DFT results

According to HSE06@PBE, ZnCdS2 [P3m1] (+1% biaxial strain in the (0001) plane) has a calculated smallest direct gap of 2.435 eV. At the DFT (PBEsol) level, Ga2CO [P3m1] (-1.5% uniaxial strain along [11-20], other dimensions held) shows a density of states within about 0.2 eV of the Fermi level of 0.121 states/eV per atom, an energy relative to the unstrained cell of 2.258 meV/atom and a uniaxial stress, positive in tension of -3.842 GPa.